Crystal & Symmetry & Method & Remark & Heat of formation [eV atom⁻¹] \\
\hline
Y2CuAl3 & P63/mmc & DFT-r2SCAN & - & -0.51 \\
LaZn2GaAl intermetallic & Imm2, No. 44 & DFT-HSE06 & doubtful: it includes the strain energy of another functional's geometry & -0.54 \\
RbMnBr3 & P63/mmc & SevenNet-l3i5 (machine-learned potential) & not the ground state & -1.31 \\
Co3Ga2Al intermetallic & P4/mmm, No. 123 & DFT-r2SCAN & - & -0.30 \\
CsFeGaF6 & P312 & DFT-r2SCAN & - & -2.79 \\
Ta2Nb2Pt5 & Immm & PET-OMat-S (machine-learned potential) & - & -0.52 \\
lithium calcium germanide Li2CaGe & Fm-3m, No. 225 & MACE-MPA-0 (machine-learned potential) & - & -0.43 \\
vanadium carbide V3C & Pnma, No. 62 & DFT-PBEsol & - & -0.39 \\
MgLi2SiSe3S & Cm & PET-OMat-S (machine-learned potential) & - & -1.02 \\
Ag2CuPS4 & Aem2 & DFT-r2SCAN & - & -0.31 \\
Mg4Hf3ZrNi8 intermetallic & I4/mmm, No. 139 & PET-OMat-S (machine-learned potential) & - & -0.30 \\
tin germanide Sn3Ge2 & Imm2, No. 44 & N12 & doubtful: it includes the strain energy of another functional's geometry & 0.05 \\
titanium tantalum antimonide TiTaSb & I4/mmm, No. 139 & DFT-HSE06 & doubtful: it includes the strain energy of another functional's geometry & -0.42 \\
Pb2Mg2As2O8ClF & C2 & DFT-PBEsol & - & -1.73 \\
BaPt3As & Cmcm & DFT-r2SCAN & - & -0.73 \\
Ru3Co2Ni2 intermetallic & Cm, No. 8 & DFT-PBEsol & - & 0.14 \\
Zr5Ge3N & P63/mcm, No. 193 & MS0 & doubtful: it includes the strain energy of another functional's geometry & -1.16 \\
Li2TeF6 & P312, No. 149 & DFT-r2SCAN & - & -2.59 \\
Lu3ScNi2Ga2 intermetallic & I4mm, No. 107 & BEEF-vdW & doubtful: it includes the strain energy of another functional's geometry & -0.51 \\
potassium silver antimonide K2AgSb & Cmcm, No. 63 & DFT-r2SCAN & - & -0.51 \\
arsenopyrite-type RhSb2 & - & vdW-DF3-opt2 & doubtful: it includes the strain energy of another functional's geometry & -0.43 \\
Mn2Fe5Co intermetallic & P3m1, No. 156 & DFT-PBEsol & - & -0.04 \\
La4Co2SiGe3 & Cm, No. 8 & DFT-r2SCAN & - & -0.68 \\
Rb4Al2InGa3 intermetallic & Cm, No. 8 & SCAN+rVV10 & doubtful: it includes the strain energy of another functional's geometry & -0.16 \\